formula  space group  system  theory  remark  result
HfTi2In3  P-3m1  -  AM05  -  density of states within about 0.2 eV of the Fermi level 0.931 states/eV per atom
rhombohedral VSnO2  No. 166  -  r2SCAN+rVV10  -  net moment 0.5 μB/atom
monoclinic AlIn3AsSb3  No. 8  -  EV93  -  hole mass (harmonic mean over directions) 0.086 m_e
orthorhombic Cd3Mg2STe4  No. 44  -  PBEsol  doubtful  static permittivity 10
tetragonal Mg2NbPd3  No. 123  biaxial ε∥ = +1%, (100) plane  r2SCAN  -  lowest optical phonon at the zone centre (negative if imaginary) 80.83 cm⁻¹
trigonal TiCr2CN2  No. 156  -  r2SCAN+rVV10  doubtful: the cells may be in different spin or electronic states, so their differences needn't come from the stated change  density of states within about 0.2 eV of the Fermi level 0.405 states/eV per atom
TaNb5N3  Cm  -  PBEsol  -  lowest optical phonon at the zone centre (negative if imaginary) 135.8 cm⁻¹; electron-phonon coupling constant λ 0.383; electrons' mean free path at 300 K 5.775 nm
tetragonal Mg4Zn3O7  No. 139  -  PET-OMAD-S (machine-learned potential)  -  elastic constant C44 119.2 GPa; Poisson's ratio (Hill average) 0.255; longitudinal speed of sound in a polycrystal 7.788 km/s; transverse speed of sound in a polycrystal 4.469 km/s; elastic Debye temperature 697.1 K
B2 RuZr  No. 221  -  PBEsol+DMFT  -  largest lasting moment of a d shell in the paramagnet 0.000 μB; largest instantaneous moment of a d shell 1.470 μB; mass enhancement of the quasiparticles 1.066
tetragonal ZrRhPtIn  No. 119  -  PBEsol  -  resistivity times mean free path, ρλ (along c) 32.96 10⁻¹⁶ Ω m²; Poisson's ratio (Hill average) 0.349; longitudinal speed of sound in a polycrystal 4.674 km/s; transverse speed of sound in a polycrystal 2.253 km/s; elastic Debye temperature 293.6 K
MgCu2Se2  P-3m1  -  PBEsol  -  hole mass (harmonic mean over directions) 0.592 m_e; shear modulus (Hill average) 32.18 GPa; Young's modulus (Hill average) 84.87 GPa; elastic constant C11 119.4 GPa; elastic constant C12 63.66 GPa
rhombohedral BaSrNBr  No. 160  -  PET-OMAD-S (machine-learned potential)  -  elastic constant C44 22.04 GPa; Poisson's ratio (Hill average) 0.268; longitudinal speed of sound in a polycrystal 3.759 km/s; transverse speed of sound in a polycrystal 2.118 km/s; elastic Debye temperature 237.6 K
monoclinic SnGe3Se2Te2  No. 8  -  PET-OMat-S (machine-learned potential)  -  lowest optical phonon at the zone centre (negative if imaginary) 54.00 cm⁻¹
orthorhombic TiSe2  No. 60  biaxial ε∥ = -2.4%, (001) plane  PBEsol  -  energy relative to the unstrained cell 10.37 meV/atom; mean in-plane stress, positive in tension -3.400 GPa
monoclinic YIn2AlN4  No. 6  using the YGa2AlN4 cell parameters  RS-DDH  -  calculated band gap 2.4 eV
trigonal LaCoPoO6  No. 149  -  PET-MAD-S 1.6 (machine-learned potential)  -  lowest optical phonon at the zone centre (negative if imaginary) 99.35 cm⁻¹
SrHgSn  P63mc  +1% uniaxial strain along [0001]  PBEsol  -  volume 28 Å³/atom
orthorhombic Pt2PdGe  No. 69  -  PBEsol  -  density 15.94 g/cm³; mean distance to the nearest neighbour 2.553 Å; lattice constant a 7.650 Å; lattice constant b 7.758 Å; lattice constant c 7.995 Å; mean distance from the Pd site to its 2 nearest neighbours 2.501 Å
monoclinic SrPb2O2Cl2  No. 12  -  vdW-DF-cx  -  volume 24 Å³/atom
hexagonal CrP2  No. 187  -  PET-OMat-S+D3(BJ) (machine-learned potential)  -  shear modulus (Hill average) 75.68 GPa; Young's modulus (Hill average) 191.5 GPa; elastic constant C11 157.6 GPa; elastic constant C12 79.33 GPa; elastic constant C13 105.0 GPa; elastic constant C33 492.2 GPa
In2GaAlSb3As  P1  -  r2SCAN  -  energy of formation -0.3 eV/atom
monoclinic Li2SrSnTeSe3  No. 8  -  LDA  -  volume 25 Å³/atom
cubic RhSi2  No. 225  -  HSE06  -  elastic constant C44 25.87 GPa; Poisson's ratio (Hill average) 0.456; longitudinal speed of sound in a polycrystal 5.780 km/s; transverse speed of sound in a polycrystal 1.645 km/s; elastic Debye temperature 227.5 K
cubic Ca2AlTaO6  No. 225  -  LDA  -  hole mass (harmonic mean over directions) 1.093 m_e